DFT results

According to DFT (r2SCAN), Ge₃MoO₉ (space group P1) has a density of 4.86 g/cm³ and a cohesion energy of 5.07 eV/atom.

At the r²SCAN+rVV10 level, PdCrSe3 (space group P3) shows a density of 6.52 g/cm³, a cohesion energy of 3.80 eV/atom and a N(EF) of 0.208 per eV per atom.

According to DFT (r2SCAN), CaN₄Ni₅ (space group Pmm2) has a density of 4.27 g/cm³, an energy above the lowest-energy combination of other phases of 159 meV per atom, a cohesion energy of 4.52 eV/atom and a N(EF) of 0.59 per eV per atom.

At the DFT (r2SCAN) level, β-B₂CaH₈ (space group P4₂/m) shows a density of 1.19 g/cm³, an energy above the lowest-energy combination of other phases of 9 meV per atom and a cohesion energy of 3.40 eV/atom. In experiments on B2CaH8 (phase not stated), the density is 1.069 g/cm³.

According to DFT (r2SCAN), Ca2In2O5 (space group Cmcm) (no spin) has a density of 5.51 g/cm³ and a cohesion energy of 5.03 eV/atom.

According to DFT (r2SCAN), AsP (space group P2₁3) has a density of 4.03 g/cm³ and a cohesion energy of 3.04 eV/atom.

At the DFT (r2SCAN) level, CuNi₄Pt (space group Amm2) shows a density of 11.81 g/cm³, an energy above the lowest-energy combination of other phases of 47 meV per atom, a cohesion energy of 4.73 eV/atom and a N(EF) of 0.99 per eV per atom.

At the DFT (r2SCAN) level, LaHfO (space group P4/nmm) shows a density of 8.29 g/cm³, an energy above the lowest-energy combination of other phases of 251 meV per atom, a cohesion energy of 6.17 eV/atom and a N(EF) of 0.41 per eV per atom.

According to r²SCAN+rVV10, Ag₃LaO₅Sn (space group C2/m) has a density of 6.72 g/cm³, an energy above the lowest-energy combination of other phases of 112 meV per atom and a cohesion energy of 4.69 eV/atom.

At the DFT (r2SCAN) level, MgTi3O6 (space group R3) shows a density of 4.26 g/cm³, an energy above the lowest-energy combination of other phases of 16 meV per atom, a cohesion energy of 6.47 eV/atom and a N(EF) of 0.25 per eV per atom.

At the DFT (r2SCAN) level, H₄PdSc₃ (space group P4/mmm) shows a density of 4.55 g/cm³, an energy above the lowest-energy combination of other phases of 5 meV per atom, a cohesion energy of 3.97 eV/atom and a N(EF) of 0.31 per eV per atom.

According to DFT (r2SCAN), BaCaSn2Sb4 (space group P4/mcc) has a density of 5.90 g/cm³, an energy above the lowest-energy combination of other phases of 51 meV per atom, a cohesion energy of 3.18 eV/atom and a N(EF) of 0.15 per eV per atom.

According to DFT (r2SCAN), MgMn₃Ni₄ (space group Im-3m) has a density of 6.99 g/cm³, an energy above the lowest-energy combination of other phases of 6 meV per atom, a cohesion energy of 4.00 eV/atom and a N(EF) of 0.36 per eV per atom.

At the DFT (r2SCAN) level, Sr4O2(SO4)S (space group P1) shows a density of 4.00 g/cm³, an energy above the lowest-energy combination of other phases of 109 meV per atom and a cohesion energy of 5.02 eV/atom.

According to DFT (r2SCAN), La2V3N (space group P4/nmm) (no spin) has a density of 5.77 g/cm³, a cohesion energy of 4.79 eV/atom and a N(EF) of 1.343 per eV per atom.

According to DFT (r2SCAN), YFeSi (space group P4/nmm) has a density of 5.20 g/cm³, an energy above the lowest-energy combination of other phases of 53 meV per atom and a N(EF) of 0.34 per eV per atom.

According to DFT (r2SCAN), AuNbSn₂ (space group P1) has a density of 9.85 g/cm³, an energy above the lowest-energy combination of other phases of 73 meV per atom, a cohesion energy of 4.17 eV/atom and a N(EF) of 0.43 per eV per atom.

According to r²SCAN+rVV10, Ag₃As₅Ru₂ (space group Pnma) has a density of 8.29 g/cm³, an energy above the lowest-energy combination of other phases of 292 meV per atom, a cohesion energy of 3.81 eV/atom and a N(EF) of 0.41 per eV per atom.

According to r²SCAN+rVV10, H₅In₂O₁₀Tl₃ (space group Pmn2₁) has a density of 7.86 g/cm³, an energy above the lowest-energy combination of other phases of 11 meV per atom and a cohesion energy of 3.84 eV/atom.

According to r²SCAN+rVV10, GaNO₄Sn (space group Pc) has a density of 5.14 g/cm³, an energy above the lowest-energy combination of other phases of 482 meV per atom and a cohesion energy of 4.39 eV/atom.

At the DFT (r2SCAN) level, Ni₂Pd₄Sc (space group P2₁/m) shows a density of 9.84 g/cm³, an energy above the lowest-energy combination of other phases of 38 meV per atom, a cohesion energy of 4.72 eV/atom and a N(EF) of 0.66 per eV per atom.

According to DFT (PBEsol), IrMn (space group P4/mmm) has a density of 15.98 g/cm³, an energy above the lowest-energy combination of other phases of -95 meV per atom and a N(EF) of 0.39 per eV per atom.

At the OFR2 level, AuMn₂ (space group I4/mmm) shows a density of 11.58 g/cm³ and a N(EF) of 0.30 per eV per atom.

At the DFT (r2SCAN) level, InMoO₃ (space group P-1) shows a density of 6.77 g/cm³, an energy above the lowest-energy combination of other phases of 49 meV per atom and a cohesion energy of 5.15 eV/atom.